With r2SCAN+rVV10, we obtain for a short-circuited metal-insulator-metal stack of hexagonal wurtzite AlN(0001) with LaO-terminated LaNiO<sub>3</sub>(001) on both sides (8 cation planes thick, cubic perovskite LaNiO3 strained to fit the film, abrupt single-domain model, at the interface that the polarization points toward) (remark: not checked against measurements; an electrode reconstructed) a N<sub>contacts</sub>/A for Al(film)–O(electrode) of 7.2 per nm², a smallest interatomic separation between film-side Al and electrode-side O of 1.72 Å, a mean contact distance between the film's aluminum and the electrode's oxygen atoms of 1.73 Å, a N<sub>contacts</sub>/A for Al(film)–La(electrode) of 21.6 per nm², a smallest interatomic separation between film-side Al and electrode-side La of 3.66 Å and a mean contact distance between the film's aluminum and the electrode's lanthanum atoms of 3.77 Å.

With r2SCAN+rVV10, we obtain for a short-circuited metal-insulator-metal stack of hexagonal wurtzite AlN(0001) with MoO<sub>2</sub>-terminated SrMoO<sub>3</sub>(001) on both sides (8 cation planes thick, cubic perovskite SrMoO3 strained to fit the film, single domain, at the interface that the polarization points away from) (remark: not checked against measurements; an electrode reconstructed; an interface reacted) a N<sub>contacts</sub>/A for Al(film)–O(electrode) of 4.0 per nm², a smallest interatomic separation between film-side Al and electrode-side O of 1.80 Å, a mean contact distance between the film's aluminum and the electrode's oxygen atoms of 1.82 Å, a N<sub>contacts</sub>/A for N(film)–Mo(electrode) of 10.7 per nm², a smallest interatomic separation between film-side N and electrode-side Mo of 1.88 Å and a mean contact distance between the film's nitrogen and the electrode's molybdenum atoms of 2.08 Å.

Calculations on a short-circuited metal-insulator-metal stack of hexagonal wurtzite AlN(0001) with SrO-terminated SrVO<sub>3</sub>(001) on both sides (8 cation planes thick, cubic perovskite SrVO3 strained to fit the film, single domain, at the interface that the polarization points toward) with r2SCAN+rVV10 (remark: not checked against measurements; an electrode reconstructed; an interface reacted) yield a N<sub>contacts</sub>/A for Al(film)–O(electrode) of 6.7 per nm², a smallest interatomic separation between film-side Al and electrode-side O of 1.74 Å, a mean contact distance between the film's aluminum and the electrode's oxygen atoms of 1.75 Å, a N<sub>contacts</sub>/A for Al(film)–Sr(electrode) of 20.0 per nm², a smallest interatomic separation between film-side Al and electrode-side Sr of 3.04 Å and a mean contact distance between the film's aluminum and the electrode's strontium atoms of 3.43 Å.